ordered PbGe0.5Si1.5N4 (Pm) was studied in PET-OMat-S (machine-learned potential), where its largest normal-mode wavenumber at the simulation cell's Brillouin-zone center equals 941.5 1/cm.